Computed values

Li₄BaSb₂ (R3̄m)
functional: r2SCAN+rVV10
formation energy: -0.92 eV/atom

Tm₂NiSn₆ (131) surface (Cmmm), no spin
functional: r2SCAN+rVV10
E_surf: 1.10 J/m2

Y₂SeS₂ (013) surface (Pnma)
functional: DFT-r2SCAN
E_surf: 0.64 J/m2

TaVO₄ (I4₁md)
functional: DFT-HSE06
maximum on-site magnetic moment: 1.54 μB
magnetization: 0.35 T
energy by which FM order is favored over the best competing order: 3 meV per magnetic atom

phase Egg (AlSiO₃(OH))
functional: r2SCAN+rVV10
bulk modulus: 170 GPa

molybdenum iron boride (P4/mbm)
functional: DFT-r2SCAN
ρ_calc: 8.50 g/cm3
decomposition energy (negative if stable): -35 meV per atom
atomisation energy per atom: 6.10 eV/atom
total density of states (TDOS) at EF: 0.38 per eV per atom
measured: density 8.441 g/cm³

Heusler Ni₂MnGe
functional: DFT-r2SCAN
ρ_calc: 8.48 g/cm3
decomposition energy (negative if stable): 24 meV per atom
atomisation energy per atom: 4.39 eV/atom
total density of states (TDOS) at EF: 0.52 per eV per atom

SrAl4O7 (C2/c)
functional: G0W0 with the Bethe-Salpeter equation (from r2SCAN)
calculated optical band gap (G0W0-BSE): 6.26 eV
G0W0-BSE energy of the first direct exciton: 6.26 eV
calculated exciton binding energy Eb accounted for in the optical band gap: 0.70 eV
measured: SrAl4O7 (C2/c): optical gap 5.11 eV (powder, doped with 15% Dy3+, combustion synthesis, UV absorption)

SrB₂S₄ (P2₁/c)
functional: DFT-r2SCAN
magnetic moment per atom: 0.00 μB/atom

MgMnO₃ (0001) surface (R3̄)
functional: r2SCAN+U
IP: 5.84 eV

Ni₂SbTe (P6̄m2)
functional: DFT-r2SCAN
formation energy: -0.20 eV/atom

VFeCo4Ga2 (P4/mmm)
functional: DFT-r2SCAN
G-modulus: 103 GPa
Young's modulus E: 263 GPa

Dy₂IrGa₃ (P6₃/mmc)
functional: DFT-r2SCAN
cell volume per atom: 18.4 A^3/atom

Cs₂HgSnSe₄ (I4̄2m)
functional: AFQMC on cohesion (with the RPA's size correction)
E_coh (AFQMC): 2.865 eV/atom
relative correlation contribution to the cohesive energy: 46 %

PdTl₂ (I4/mcm)
functional: DFT-r2SCAN
G-modulus: 17 GPa
Young's modulus E: 47 GPa

NH₄Fe(SO₄)₂ (R3)
functional: r2SCAN+U+rVV10
maximum on-site magnetic moment: 4.07 μB
magnetization: 0.00 T
energy by which FM order is favored over the best competing order: -4 meV per magnetic atom

In3CrO6 (Ia-3)
functional: DFT-r2SCAN
calculated bandgap energy: 1.76 eV

Bi3InSe6 (Pm), light: 638, lifetime: 1, gap: HSE06, bands: semilocal
functional: a photovoltaic cell's simulation (drift-diffusion, with HSE06's gap and AMSET on r2SCAN's bands)
monochromatic cell efficiency η at 638 nm: 9.4 %
Voc under 638 nm laser irradiation: 0.30 V
Jsc/Pin (638 nm laser): 511 mA/W
fill factor under 638 nm laser illumination: 62 %

SrZrN₂ (I4₁/amd)
functional: DFT-r2SCAN
magnetic moment per atom: 0.00 μB/atom

MnGa2 (P4/mmm), (210) surface
functional: DFT-r2SCAN
remark: perhaps lowered by a distortion
E_surf: 1.12 J/m2

HgGa2O4 (Fd-3m)
functional: DFT-r2SCAN
cell volume per atom: 11.7 A^3/atom

Th₃Ni₂B₂C₃ (I4/mmm)
functional: DFT-r2SCAN
bulk modulus: 175 GPa

Co₂Al₉ (001) surface (P2₁/c), no spin
functional: DFT-r2SCAN
E_surf: 1.61 J/m2

Ti₃NbIn₂C₂ (101̄1) surface (P3m1)
functional: DFT-r2SCAN
E_surf: 2.04 J/m2